DFT results

r2SCAN + T-matrix and Boltzmann transport run on zinc blende InP in F4̄3m, Ge on the P site, defects of charge -1 at 1 × 10²⁰ cm⁻³, no scattering by free electrons or holes (remark: this method missed its lab check on dopants that give free carriers; the defect's scattering is probably a little low) finished: average inverse relaxation time for phonon-defect scattering at 0.5 THz = 0.014 ns⁻¹, average inverse relaxation time for phonon-defect scattering at 1 THz = 0.41 ns⁻¹, average inverse relaxation time for phonon-defect scattering at 1.5 THz = 14 ns⁻¹, average inverse relaxation time for phonon-defect scattering at 2 THz = 43 ns⁻¹, average inverse relaxation time for phonon-defect scattering at 3 THz = 28 ns⁻¹
rev-vdW-DF2 run on CH₃CH₂CH₃/RhSi(011) (MnP-type, Si-terminated, axes b < a < c) finished: ΔE_ZPE upon adsorption = -0.01 eV, total net Bader charge summed over the adsorbate atoms = -0.02 e, ΔΦ upon adsorption (1 adsorbate per 1.58 nm²) = -0.13 eV, highest harmonic vibrational frequency of the adsorbate = 2996 cm^-1
r2SCAN on r2SCAN+rVV10 geometries run on pristine Mo(110), Ti atom (in ClTi; bonded to Cl, and to 4 Mo of the surface) of the adsorbed product of the step TiCl2* → TiCl* + Cl* (earlier: TiCl4 dissociates at its bond to Cl, then the fragment gives Cl to the face), adsorbed at a surface density of 0.89 × 10¹⁴ per cm² (remark: the product may have lower forms) finished: Ti Bader charge (ground state) = 1.01 e, Ti Bader charge (core-hole state, incl. hole charge) = 0.68 e, number of electrons gained by the adsorbate on core-hole formation from Bader analysis, which overestimates the charge transfer = 1.30
DD-PBE0 on r2SCAN geometries run on single Na impurity atom in amorphous BN with sp² bonding, Fermi energy at midgap (remark: not checked against measurements; the glass is a bond-switching model) finished: q of the most stable charge state = 1 e
r2SCAN-D4/SMD//B3LYP-D4 with no outer waters and a literature proton hydration energy run on C₇H₇N₂⁺ = C₇H₆N₂ + H⁺ in aqueous solution, ligand, in any protonation state: benzimidazole (remark: the same calculation in ωB97M-V/SMD missed its lab check; the method's mean absolute error on like measurements is 3.4 log units) finished: acid dissociation constant (pKa) at 25 °C = 4.3
CCSD(T)//PBE0-D3(BJ) run on gas-phase reaction Mg(iPr)2 → MgH(iPr) + propene (remark: not checked against measurements) finished: ΔH_rxn at 298 K = 72.6 kJ/mol
r2SCAN with HSE06 band edges run on ferroelectric LiTaO₃ in R3c, Ti on the Li site (remark: this method missed its lab check on levels) finished: zero-phonon line energy E_ZPL for capture of a hole by the defect with charge +2 = 3.89 eV, lattice relaxation energy for hole capture by the +2 charge state = 1.02 eV, avg. phonon energy (h⁺ capture at q = +2) = 75 meV, lower bound on the HR factor for hole capture at charge +2 = 13.7, classical activation barrier to radiationless hole capture at a centre of charge +2 = 2.02 eV, emission FWHM at room temperature for hole capture in charge state +2 = 0.69 eV
DFT (LDA) run on vacancy-compensated Gd-doped Pca2₁ Hf₀.₅Zr₀.₅O₂, Gd on 6.25% of cation sites and vacancies on 1.56% of O sites, (001) thin film under -2% epitaxial strain, equal biaxial, one Hf₁₅Zr₁₅Gd₂O₆₃ SQS supercell, single-domain, Cartesian 1 along the longest lattice vector of the polar cell, 3 along +P with fluorite as the zero of polarization (remark: not checked against measurements) finished: effective thin-film piezoelectric coefficient d33,f (substrate-clamped, along the surface normal) = -3.01 pm/V
r2SCAN + one-dimensional multiphonon theory with HSE06 coupling run on monoclinic InGaZnO₄ in P2/m, Sn on the Ga site paired with an O vacancy defect, cation-ordered cell, O site with 2 Ga + 2 Zn neighbours and average bond length 1.99 Å, M = 1 μB at charge +2, M = 0 μB at charge +1 (remark: one charge is never the lowest (negative U); the pair isn't bound at some charges; other routes probably dominate; such values missed their lab check badly, and real capture can be far faster) finished: σn (direct multiphonon, 300 K, q = +2) = 2.6e-14 cm², hole trapping cross-section at room temperature, direct multiphonon mechanism, trap charge +1 before capture = 1.3e-22 cm²
rev-vdW-DF2 run on Ti3P-type Nb₃Si finished: energy above this structure for a polymorph in space group I4̄ = 0.034 eV atom⁻¹
scalar-relativistic PBE0 run on pair of neutral F and Y atoms in vacuum, for the lowest-energy unrestricted determinant found (remark: unlike r2SCAN's) finished: Nα − Nβ at R = 0.7 Å = 2
r2SCAN ΔSCF run on cuprite Cu₂O, Cl on the O site, charge +1, atom: Cu with 1 O at 1.83 Å and 1 Cl at 2.13 Å, 2.1 Å from the defect (remark: such values missed their lab check, which had only other elements) finished: Cu 2p core-level shift relative to the perfect crystal = 1.11 eV, initial-state Cu 2p binding-energy shift with respect to the pristine crystal = 0.89 eV, final-state relaxation contribution to the Cu 2p BE shift from the perfect-lattice value = 0.22 eV
r2SCAN ΔSCF run on indium zinc oxide (amorphous, 1 In per 2 Zn), In atom (with a share of the trapped electrons; neighbours O at 2.20, 2.21 and 2.23 Å; H at 2.44 Å; nearest metal In at 2.96 Å; 1.91 Å from the defect) at an O vacancy holding one H (charge -1; as H on metal; the missing O was bonded to 4 In; nearest metals In at 1.9 Å, In at 2.2 Å, In at 2.3 Å, In at 2.7 Å and Zn at 2.9 Å) (remark: not checked against measurements; a learned potential made the glass; it may ionize in a larger cell; metals trap two of the electrons, and in HSE06 such forms are almost never as stable as charge +1; without the cell's charged background, about 0.2 eV higher per unit of positive charge) finished: XPS chemical shift ΔEb of the In 3d level relative to its mean in the defect-free film = -0.37 eV
harmonic transition-state theory on optB88-vdW//rev-vdW-DF2 run on reaction Ti(CH3CH(CH3)OH)(CH3CH(CH3)O)(NH)* → Ti(CH3CH(CH3)O)(NH)* + CH3CH(CH3)OH* on N/Ti-terminated TiN(100) (remark: the same calculation in rev-vdW-DF2 missed its lab check on barriers; a lower minimum than the products' lies just after the saddle) finished: log10 of the backward rate constant in site⁻¹ s⁻¹ at 300 °C and unit coverages = 11.8
harmonic transition-state theory on r2SCAN+rVV10//rev-vdW-DF2 run on reaction Si(CH3)(OCH(CH2N(CH3)2)(CH3))* → dmap* + SiCH3* on Cu(111), dmap: 1-dimethylamino-2-propoxide (remark: the same calculation in rev-vdW-DF2 missed its lab check on barriers) finished: decadic logarithm of the forward rate coefficient in s⁻¹ at 200 °C = 0.1, decadic logarithm of the forward rate coefficient in s⁻¹ at 300 °C = 2.3, decadic logarithm of the forward rate coefficient in s⁻¹ at 400 °C = 3.9, log10 of the backward rate constant in site⁻¹ s⁻¹ at 300 °C and unit coverages = 6.0
scalar-relativistic CCSD(T) run on pair of neutral H and Kr atoms in vacuum, lowest electronic state found, relative to the separated-atom limit (remark: not checked against measurements) finished: V(r = 0.25 Å) = 468.0 eV, V(r = 0.3 Å) = 314.0 eV, V(r = 0.35 Å) = 223.1 eV, V(r = 0.4 Å) = 165.0 eV, V(r = 0.45 Å) = 125.2 eV, V(r = 0.5 Å) = 96.21 eV
rev-vdW-DF2 run on an adlayer of NH2 on Si-terminated NbSi2(10-12), 1.53 nm² cell (remark: the surface itself rearranges; may be far too high, as forms that rebuild the surface were set aside) finished: work function Φ at 15.6 nm⁻² = 2.42 eV, Bader net charge per adsorbed species (mean) at 15.6/nm² = -0.78 e
r2SCAN-D4//PBE0-D3(BJ) run on gas-phase reaction TaCl → Ta + Cl (remark: spin-orbit coupling is treated only roughly; a ground state's spin is unsure) finished: BDE at 298 K = 439.6 kJ/mol
DFT-PBEsol run on Cu at the coincidence interface of Ir(111) with β-Si3N4(0001), one solute atom per 1.60 nm², matched at 25:3 surface cells, rotated by 30°, Si3N4 strained by 3.2% and 3.2% (remark: the same calculation in r2SCAN missed its lab check; an idealized interface, with no sites tried inside the Si3N4) finished: Δ(2γ_int) per solute atom in the Rice-Wang model, solute on the Ir fracture surface (negative = embrittling) = 0.58 eV
r2SCAN-D4//PBE0-D3(BJ) run on gas-phase reaction AlH2(MeCp) → AlH + MeCpH, MeCpH: 1-methylcyclopentadiene (remark: the same calculation in ωB97M-V missed its lab check on main-group barriers; the saddle lies below the separated products; a bond opens before this saddle, over an unknown barrier) finished: Eyring activation enthalpy at 298 K (single step) = 199.2 kJ/mol
DFT-HSE06 run on near-interface O vacancy in Al₂O₃/GaN(0001), a-Al₂O₃/GaN(0001) Ga-face, interface 1, 3.6 Å into the a-Al₂O₃, site bonded to 3 Al (remark: one site in one model; shallow levels aren't counted; a lower structure may be missing) finished: equilibrium charge state with EF = E_VBM of GaN = 2 e, stable charge state at the CBM of GaN = 0.00 e
RPBE + transition-state theory with a kT/h prefactor run on normal Al-O bond near the interface of a-ZrO₂ on a-Al₂O₃, 1.0 Å into the amorphous Al2O3 from interface 1, total charge 0, reaction: among the atoms of Al-O + HF, a step that breaks Zr-F, Zr-F, O-Al, O-H and Al-O and forms O-H, Al-F and Al-F (remark: one path at one site in one model; a more direct path may be much lower; an end point may not be fully relaxed; not checked against measurements) finished: log10 kf (kf in s⁻¹, ZPE-corrected) at 125 °C = -6.8, log10 kf (kf in s⁻¹, ZPE-corrected) at 400 °C = 1.5, log10 k_−1 (k_−1 in s⁻¹, reverse step, ZPE-corrected) at 125 °C = -7.3, log10 k_−1 (k_−1 in s⁻¹, reverse step, ZPE-corrected) at 400 °C = 1.2
HSE06 ΔSCF on r2SCAN geometries run on gallium zinc oxide (amorphous, 1 Ga per 2 Zn), Zn atom (neighbours O at 1.91, 1.91 and 2.02 Å; H at 1.71 Å; nearest metal Zn at 2.83 Å; 1.71 Å from the defect) at interstitial H (charge -1; as H on metal; nearest metals Zn at 1.7 Å, Zn at 1.7 Å, Zn at 2.8 Å, Ga at 2.8 Å and Zn at 3.1 Å) (remark: not checked against measurements; a learned potential made the glass; usually not the lowest form at this charge; without the cell's charged background, about 0.2 eV higher per unit of positive charge) finished: XPS chemical shift ΔEb of the Zn 2p level relative to its mean in the defect-free film = -0.27 eV
DFT-HSE06 run on beta-Ga₂O₃ in C2/m, Ni on the Ga site, charge -1, spin 1, on the Ga site with 6 O at a mean 2.00 Å, about Cs symmetry, nucleus: O with 2 Ga at 1.80 to 1.90 Å and 1 Ni at 2.03 Å, 2.03 Å from the atom with the most spin, mean of 2 alike finished: smallest-magnitude principal value of the ¹⁷O hyperfine tensor = -18.3 MHz, principal component of A(¹⁷O) with the second-largest magnitude = -18.4 MHz, ¹⁷O principal hyperfine coupling constant (largest in magnitude) = -32.0 MHz, core spin-polarisation contribution to A_iso(¹⁷O) = 2.71 MHz
one-shot HSE06 on r2SCAN+rVV10 orbitals and geometries run on a free-standing (100) film of 8 cation layers cut from rutile (P42/mnm) GeO2, bare (remark: this method missed its lab check; the k-mesh can miss a band edge) finished: bulk-referenced ionization potential (average of the two surfaces) = 9.54 eV
DFT (LDA) run on wurtzite GaN with Lu on 16.7% of the cation sites, (0001) film at -1% biaxial strain, one quasi-random Ga40Lu8N48 cell, single domain (remark: not checked against measurements) finished: piezoelectric coefficient e33 = 1.04 C m⁻², piezoelectric coefficient e31 = -0.57 C m⁻², piezoelectric coefficient e15 = -0.37 C m⁻², e31,f = -0.98 C m⁻²
transition-state theory on rev-vdW-DF2//r2SCAN+rVV10 run on amorphous Al₂O₃ with 7.2 OH/nm², reaction C6H15OSi* + H* → C6H16OSi at a full inhibitor layer of butyl(dimethylamino)dimethylsilane (bound by SiMe2(nBu)(NMe2) + H* → SiC6H15* + C2H7N; 2.7 per nm²), supercell area of 1.11 nm² (remark: r2SCAN+rVV10 missed its lab check on layers' densities and losses; one patch of a glass that a learned potential made; the slab has a lower form) finished: log10 of the net turnover frequency in s⁻¹ at 150 °C, neglecting competing reactions = 5.5, log10 of the net turnover frequency in s⁻¹ at 250 °C, neglecting competing reactions = 8.2, log10 of the net turnover frequency in s⁻¹ at 350 °C, neglecting competing reactions = 10.0, log10 of the net turnover frequency in s⁻¹ at 450 °C, neglecting competing reactions = 10.9
ωB97M-V/SMD//B3LYP-D4 with no outer waters run on aqueous species HfF₅(H₂O)₂⁻, pentagonal dipyramidal, spin singlet finished: lowest Hf–F Wiberg bond index = 0.54, max. WBI(Hf–F) = 0.61, Wiberg index of the hafnium–water bond = 0.30
r2SCAN+rVV10 on rescaled rev-vdW-DF2 geometries run on magnesium replacing one host atom in the outermost plane of the tantalum (110) surface (remark: the same calculation in rev-vdW-DF2 missed its lab check on pure metals) finished: substitutional energy of Mg at the Ta site (μ_Mg and μ_Ta from the pure solids) = -0.11 eV, segregation energy relative to the equivalent site 4.6 Å below the surface (negative if this site is favored) = -1.20 eV
r2SCAN+rVV10 run on bare W(110), bis(cyclopentadienyl)dihydridomolybdenum adsorbed on a full inhibitor layer of butanethiol (bound by BuSH → C4H9* + S* + ½ H2; 2.7 per nm²), 1.48 nm² cell (remark: not checked against measurements) finished: adsorption energy for molecular (undissociated) adsorption, negative if favorable = -0.73 eV
r2SCAN+rVV10 run on monoclinic P21/c ZrO₂ co-doped with Sc (12.5%) and Nb (12.5%) on the cation sublattice, zero stress, one Zr₂₄Sc₄Nb₄O₆₄ special quasirandom structure (SQS) (remark: not checked against measurements) finished: min(apc, bpc, cpc) = 5.095 Å, intermediate axis length of the pseudocubic unit cell = 5.200 Å, longest edge of the pseudocubic cell = 5.263 Å
scalar-relativistic r2SCAN run on pair of neutral Sr and Y atoms in vacuum, lowest electronic state found, relative to the separated-atom limit (remark: not checked against measurements) finished: V(r = 0.3 Å) = 9315.2 eV, V(r = 0.35 Å) = 6211.3 eV, V(r = 0.4 Å) = 4346.3 eV, V(r = 0.45 Å) = 3181.5 eV, V(r = 0.5 Å) = 2292.7 eV, V(r = 0.6 Å) = 1242.1 eV